## orthorhombic IrLi3H6 (Pnma)
HSE06 results
ion-clamped dielectric constant: 3.68
RI: 1.92
optical birefringence: 0.061
sub-bandgap reflectance: 0.099
electronic polarizability: 9.61 Å³ per formula unit

## trigonal La2GeI2 (P-3m1)
r2SCAN and r2SCAN+rVV10 results
ion-clamped dielectric constant: 10.5
ε_ionic: 15.2
RI: 3.24
optical birefringence: 1.277
sub-bandgap reflectance: 0.279
electronic polarizability: 34.2 Å³ per formula unit

## orthorhombic GaMg2SbN4 (Pmn21)
r²SCAN results
ion-clamped dielectric constant: 5.14
ε_ionic: 3.97
RI: 2.27
optical birefringence: 0.136
sub-bandgap reflectance: 0.151
electronic polarizability: 14.2 Å³ per formula unit

## cubic RhLaTe (F-43m)
r2SCAN and r2SCAN+rVV10 results
ion-clamped dielectric constant: 14.9
ε_ionic: 7.23
RI: 3.86
optical birefringence: 0.000
sub-bandgap reflectance: 0.346
electronic polarizability: 14.8 Å³ per formula unit

## orthorhombic NiMg2O3 (Immm)
HSE06 results
ion-clamped dielectric constant: 3.58
RI: 1.89
optical birefringence: 0.062
sub-bandgap reflectance: 0.095
electronic polarizability: 6.12 Å³ per formula unit

## natisite-type TiNa2GeO5
r²SCAN results
ion-clamped dielectric constant: 3.16
ε_ionic: 7.52
RI: 1.78
optical birefringence: 0.155
sub-bandgap reflectance: 0.078
electronic polarizability: 11.3 Å³ per formula unit

## LiFeGe2O6 (C2/c)
r2SCAN+U and HSE06 results
remark: has imaginary modes
ion-clamped dielectric constant: 3.55
RI: 1.88
optical birefringence: 0.070
sub-bandgap reflectance: 0.094
electronic polarizability: 12.5 Å³ per formula unit
highest polar longitudinal optical phonon frequency: 953 1/cm

## triclinic NaBrO2·3H2O (P-1)
r2SCAN and r2SCAN+rVV10 results
ion-clamped dielectric constant: 2.40
ε_ionic: 2.34
RI: 1.55
optical birefringence: 0.115
sub-bandgap reflectance: 0.046
electronic polarizability: 9.99 Å³ per formula unit

## BaGd2NiO5 (Immm)
r2SCAN+U and HSE06 results
ion-clamped dielectric constant: 4.24
ε_ionic: 20.1
RI: 2.06
optical birefringence: 0.041
sub-bandgap reflectance: 0.120
electronic polarizability: 15.7 Å³ per formula unit

## orthorhombic barium yttrium oxide (Pnma)
HSE06 results
ion-clamped dielectric constant: 3.81
RI: 1.95
optical birefringence: 0.025
sub-bandgap reflectance: 0.104
electronic polarizability: 12.6 Å³ per formula unit

## rhombohedral RuNiF6 (R-3)
r2SCAN+U and HSE06 results
ion-clamped dielectric constant: 2.85
ε_ionic: 2.34
RI: 1.69
optical birefringence: 0.036
sub-bandgap reflectance: 0.066
electronic polarizability: 8.81 Å³ per formula unit

## rhombohedral AlLaH6 (R-3m)
HSE06 results
ion-clamped dielectric constant: 5.42
RI: 2.33
optical birefringence: 0.038
sub-bandgap reflectance: 0.159
electronic polarizability: 11.0 Å³ per formula unit